Calculated properties

cesium copper sulfide (CsCuS6) [P-1]; PBE0; computed least direct gap 3.16 eV [measured: band gap = 2.2 eV]
TlBiTe2 [R-3m], on the r2SCAN+rVV10 structure; QSGW with the vertex; computed least direct gap 0.74 eV